DFT results

Sb_{Te} in antifluorite K2Te (sublattice concentration 1/8) was studied in MACE-MPA-0 (machine-learned potential), where its substitution energy E_sub equals 2.16 eV. Pb_{Ag} in AgInS2 (space group No. 43) (-1% (110) epitaxial strain, dopant fraction 1/8) was studied in DFT-r2SCAN, where its substitution energy E_sub equals 1.11 eV.